Computed values

Task: estimate the PET-OMat-S (machine-learned potential) result for CoNi2Si6 [Immm, no. 71].
Answer: average volume per atom 13.0 Å3/atom

Q: What does PET-OMAD-S (machine-learned potential) give for BaPb3 [R-3m] (-0.75% biaxial strain in the (0001) plane)?
A: The average volume per atom is 32.3 Å3/atom.